Computed values

Q: What does LDA give for P42/nmc-phase ZrO2 whose cation sites are 6.25% Al and whose O sites are 1.56% vacant, the vacancies compensating the dopant (Zr30Al2O63 SQS supercell, one configuration, matched to the polar phase's (111) plane at -3% biaxial strain, own lowest-energy orientation) (remark: the same calculation in r2SCAN+rVV10 missed its lab check; linear only in small fields)?
A: The mean static dielectric constant at fixed strain is 37.9, the out-of-plane static dielectric constant (constant strain, fourfold axis ~55° from the surface normal) is 50.5, the smallest principal component of the clamped static dielectric tensor is 20.5, the middle principal static relative permittivity at fixed strain is 33.8 and the ε_max^S (static, largest principal value) is 59.3.

Q: What does r2SCAN+rVV10 give for polar orthorhombic (Pca21) Hf0.5Zr0.5O2 with Y on 6.25% of the cation sites and compensating vacancies on 1.56% of the O sites ((111) film at 0% biaxial strain, one quasi-random Hf15Zr15Y2O63 cell) (remark: not checked against measurements)?
A: The mean static dielectric constant at fixed strain is 22.9, the clamped out-of-plane dielectric constant of the film (static) is 22.6, the tr(ε∞)/3 is 4.82, the clamped static relative permittivity along a (long axis) is 19.9, the εb at fixed strain (static) is 24.1 and the κ along the polar axis c (static, fixed strain) is 24.7.

Task: estimate the r2SCAN result for Yb-doped polar orthorhombic ZrO2 (Pca2₁) with Yb on 18.8% of cation sites and charge-compensating vacancies on 4.69% of O sites (no applied stress, one SQS realization with cell contents Zr26Yb6O61) (remark: the polar phase is strongly distorted).
Answer: mean static dielectric constant at fixed strain 29.3, clamped static relative permittivity along a (long axis) 23.9, εb at fixed strain (static) 26.8 and κ along the polar axis c (static, fixed strain) 37.2

Task: estimate the HSE06 result for monoclinic (P21/c) Hf0.5Zr0.5O2 with Gd on 12.5% of the cation sites and Nb on 12.5% of the cation sites (stress-free, one quasi-random Hf12Zr12Gd4Nb4O64 cell).
Answer: mean static dielectric constant at fixed strain 20.2, smallest principal component of the clamped static dielectric tensor 16.5, middle principal static relative permittivity at fixed strain 20.8 and ε_max^S (static, largest principal value) 23.2

Q: What does PBEsol give for tetragonal Hf0.5Zr0.5O2 (P42/nmc) (Hf16Zr16O64 SQS supercell, one configuration, matched to the polar phase's (111) plane at -1% biaxial strain, own lowest-energy orientation) (remark: the same calculation in r2SCAN+rVV10 missed its lab check; functionals disagree widely)?
A: The mean static dielectric constant at fixed strain is 73.2, the out-of-plane static dielectric constant (constant strain, fourfold axis ~55° from the surface normal) is 106.9, the smallest principal component of the clamped static dielectric tensor is 18.8, the middle principal static relative permittivity at fixed strain is 55.0 and the ε_max^S (static, largest principal value) is 145.7.

Q: What does PBEsol give for perovskite-type BaTiO3 with 2 La and 1 vacancy, both on the Ba sublattice, per 8 formula units (Cm symmetry, lowest in energy of the configurations tested, zero-stress cell, axes apc ≤ bpc ≤ cpc, single domain at constant strain and 0 K) (remark: the same calculation in r2SCAN+rVV10 missed its lab check; functionals disagree over twofold along one direction; functionals disagree on how polar it is; the cell is polar, so this may be a frozen ferroelectric's response)?
A: The mean static dielectric constant ε0 is 154, the static dielectric constant ε0 in the a direction is 183, the static permittivity εb is 139 and the zero-frequency relative permittivity for E ∥ c is 139.

Task: estimate the r2SCAN+rVV10 result for monoclinic (P21/c) ZrO2 with Te on 6.25% of the cation sites (stress-free, one quasi-random Zr30Te2O64 cell).
Answer: mean static dielectric constant at fixed strain 20.7, smallest principal component of the clamped static dielectric tensor 17.3, middle principal static relative permittivity at fixed strain 22.0 and ε_max^S (static, largest principal value) 22.6

Task: estimate the LDA result for tetragonal (P42/nmc) Hf0.5Zr0.5O2 with Ge on 6.25% of the cation sites (clamped to the polar phase's (001) plane at -2% biaxial strain, in its own lowest orientation, one quasi-random Hf15Zr15Ge2O64 cell) (remark: the same calculation in r2SCAN+rVV10 missed its lab check).
Answer: mean static dielectric constant at fixed strain 33.6, clamped out-of-plane static dielectric constant with the c axis lying in the film plane 40.9, smallest principal component of the clamped static dielectric tensor 21.1, middle principal static relative permittivity at fixed strain 38.0 and ε_max^S (static, largest principal value) 41.7

Task: estimate the PBEsol result for perovskite-type LaScO3 (single-domain P21/m film, (001) orientation, biaxial strain of -1%, a ≤ b in pseudocubic notation, fixed cell at 0 K) (remark: not checked against measurements).
Answer: mean static dielectric constant ε0 30.4, total (electronic + ionic) out-of-plane dielectric constant 32.5, static dielectric constant ε0 in the a direction 28.3, static permittivity εb 30.5 and zero-frequency relative permittivity for E ∥ c 32.5

Task: estimate the PBEsol result for P42/nmc-phase Hf0.5Zr0.5O2 whose cation sites are 3.12% Mg and whose O sites are 1.56% vacant, the vacancies compensating the dopant (Zr16Hf15MgO63 SQS supercell, one configuration, matched to the polar phase's (001) plane at -1% biaxial strain, own lowest-energy orientation) (remark: the same calculation in r2SCAN+rVV10 missed its lab check).
Answer: mean static dielectric constant at fixed strain 54.1, clamped out-of-plane static dielectric constant with the c axis lying in the film plane 73.8, smallest principal component of the clamped static dielectric tensor 19.7, middle principal static relative permittivity at fixed strain 68.6 and ε_max^S (static, largest principal value) 73.8

Q: What does PBEsol give for ZrO2:Si (6.25 cat%) in the monoclinic P21/c phase (Zr30Si2O64 SQS supercell, one configuration, matched to the polar phase's (001) plane at -2% biaxial strain, own lowest-energy orientation) (remark: not checked against measurements; the monoclinic phase is strongly distorted)?
A: The mean static dielectric constant at fixed strain is 19.6, the ε⊥ at constant strain (long axis ∥ film normal, twofold axis in the film plane) is 18.2, the tr(ε∞)/3 is 5.19, the smallest principal component of the clamped static dielectric tensor is 17.8, the middle principal static relative permittivity at fixed strain is 18.7 and the ε_max^S (static, largest principal value) is 22.5.

Task: estimate the PBEsol result for P42/nmc-phase HfO2 whose cation sites are 6.25% Gd and whose O sites are 1.56% vacant, the vacancies compensating the dopant (Hf30Gd2O63 SQS supercell, one configuration, matched to the polar phase's (111) plane at +2% biaxial strain, own lowest-energy orientation) (remark: the same calculation in r2SCAN+rVV10 missed its lab check; the tetragonal cell is distorted, and is tetragonal only on average).
Answer: mean static dielectric constant at fixed strain 28.0, out-of-plane static dielectric constant (constant strain, fourfold axis ~55° from the surface normal) 25.2, smallest principal component of the clamped static dielectric tensor 20.8, middle principal static relative permittivity at fixed strain 29.1 and ε_max^S (static, largest principal value) 34.3

Q: What does LDA give for t-phase (P42/nmc) ZrO2 with Y dopants on 6.25% of cation sites and both compensating (1.56%) and uncompensated (3.12%) vacancies on the O sublattice (no applied stress, one SQS realization with cell contents Zr30Y2O61) (remark: the same calculation in r2SCAN+rVV10 missed its lab check)?
A: The mean static dielectric constant at fixed strain is 36.5, the smallest principal component of the clamped static dielectric tensor is 24.4, the middle principal static relative permittivity at fixed strain is 38.1 and the ε_max^S (static, largest principal value) is 47.1.

Q: What does r2SCAN+rVV10 give for the P21/c monoclinic phase of ZrO2 with Co dopants at 3.12% of cation sites and charge-neutralizing O vacancies at 1.56% of sites (no applied stress, one SQS realization with cell contents Zr31CoO63)?
A: The mean static dielectric constant at fixed strain is 19.5, the smallest principal component of the clamped static dielectric tensor is 16.1, the middle principal static relative permittivity at fixed strain is 20.5 and the ε_max^S (static, largest principal value) is 21.8.

Task: estimate the PBEsol result for tetragonal (P42/nmc) ZrO2 co-doped with Al on 6.25% and Si on 3.12% of the cation sites, with compensating vacancies on 1.56% of the O sites (no applied stress, one SQS realization with cell contents Zr29Al2SiO63) (remark: the same calculation in r2SCAN+rVV10 missed its lab check; the cell is held, and may deform if free).
Answer: mean static dielectric constant at fixed strain 36.8, smallest principal component of the clamped static dielectric tensor 23.1, middle principal static relative permittivity at fixed strain 38.9 and ε_max^S (static, largest principal value) 48.4

Task: estimate the r2SCAN+rVV10 result for polar orthorhombic (Pca21) ZrO2 with In on 12.5% of the cation sites and Nb on 12.5% of the cation sites (stress-free, one quasi-random Zr24In4Nb4O64 cell).
Answer: mean static dielectric constant at fixed strain 26.4, clamped static relative permittivity along a (long axis) 22.3, εb at fixed strain (static) 28.3 and κ along the polar axis c (static, fixed strain) 28.6

Task: estimate the r2SCAN+rVV10 result for the P21/c monoclinic phase of ZrO2 with Sc dopants at 6.25% of cation sites and charge-neutralizing O vacancies at 1.56% of sites (Zr30Sc2O63 SQS supercell, one configuration, matched to the polar phase's (001) plane at -2% biaxial strain, own lowest-energy orientation) (remark: not checked against measurements).
Answer: mean static dielectric constant at fixed strain 18.4, ε⊥ at constant strain (long axis ∥ film normal, twofold axis in the film plane) 16.0, tr(ε∞)/3 4.86, smallest principal component of the clamped static dielectric tensor 15.8, middle principal static relative permittivity at fixed strain 19.4 and ε_max^S (static, largest principal value) 20.1

Q: What does r2SCAN+rVV10 give for polar orthorhombic (Pca21) Hf0.5Zr0.5O2 with B on 6.25% of the cation sites and compensating vacancies on 1.56% of the O sites (stress-free, one quasi-random Hf15Zr15B2O63 cell)?
A: The mean static dielectric constant at fixed strain is 22.5, the clamped static relative permittivity along a (long axis) is 18.9, the εb at fixed strain (static) is 23.4 and the κ along the polar axis c (static, fixed strain) is 25.3.

Q: What does PBEsol give for the P21/c monoclinic phase of HfO2 with Al dopants at 12.5% of cation sites and charge-neutralizing O vacancies at 3.12% of sites (Hf28Al4O62 SQS supercell, one configuration, matched to the polar phase's (001) plane at +2% biaxial strain, own lowest-energy orientation) (remark: not checked against measurements)?
A: The mean static dielectric constant at fixed strain is 18.7, the static relative permittivity perpendicular to the film, strain fixed, long and twofold axes in-plane is 21.4, the tr(ε∞)/3 is 4.75, the smallest principal component of the clamped static dielectric tensor is 15.4, the middle principal static relative permittivity at fixed strain is 19.1 and the ε_max^S (static, largest principal value) is 21.7.

Task: estimate the LDA result for perovskite SrTiO3 with 1 Zn for Ti and 1 O vacancy in 4 formula units (lowest arrangement found, stress-free, space group Cm, pseudocubic axes a ≤ b ≤ c, single domain at 0 K and fixed strain) (remark: the same calculation in r2SCAN+rVV10 missed its lab check; the cell is polar, so this may be a frozen ferroelectric's response; omits the quantum motion that keeps real SrTiO3 non-polar).
Answer: mean static dielectric constant ε0 72.3, static dielectric constant ε0 in the a direction 46.5, static permittivity εb 83.8 and zero-frequency relative permittivity for E ∥ c 86.7

Q: What does LDA give for cation-codoped polar orthorhombic HfO2 containing Y (6.25% of cation sites) and Ta (6.25% of cation sites) (no applied stress, one SQS realization with cell contents Hf28Y2Ta2O64)?
A: The mean static dielectric constant at fixed strain is 21.7, the clamped static relative permittivity along a (long axis) is 19.5, the εb at fixed strain (static) is 24.2 and the κ along the polar axis c (static, fixed strain) is 21.4.

Q: What does r2SCAN+rVV10 give for Mo-doped polar orthorhombic (Pca2_1) ZrO2 with Mo on 12.5% of the cation sites and compensating vacancies on 6.25% of the cation sites (no applied stress, one SQS realization with cell contents Zr26Mo4O64)?
A: The mean static dielectric constant at fixed strain is 30.2, the clamped static relative permittivity along a (long axis) is 22.6, the εb at fixed strain (static) is 30.9 and the κ along the polar axis c (static, fixed strain) is 36.9.

Task: estimate the PBEsol result for polar orthorhombic (Pca21) ZrO2 with Sc on 12.5% of the cation sites and Nb on 12.5% of the cation sites (stress-free, one quasi-random Zr24Sc4Nb4O64 cell).
Answer: mean static dielectric constant at fixed strain 28.0, clamped static relative permittivity along a (long axis) 24.2, εb at fixed strain (static) 30.6 and κ along the polar axis c (static, fixed strain) 29.3

Q: What does r2SCAN+rVV10 give for tetragonal (P42/nmc) ZrO2 with Zn on 3.12% of the cation sites and compensating vacancies on 1.56% of the O sites (clamped to the polar phase's (001) plane at 0% biaxial strain, in its own lowest orientation, one quasi-random Zr31ZnO63 cell) (remark: this method missed its lab check)?
A: The mean static dielectric constant at fixed strain is 49.0, the clamped out-of-plane static dielectric constant with the c axis lying in the film plane is 65.0, the smallest principal component of the clamped static dielectric tensor is 18.6, the middle principal static relative permittivity at fixed strain is 62.4 and the ε_max^S (static, largest principal value) is 66.0.